[DFT-r2SCAN] NbAl3 (I4/mmm), P trapped at a vacancy of Nb, P next to 8 Al: Bader charge of P = -2.76 e, Bader volume of P = 26.1 Å³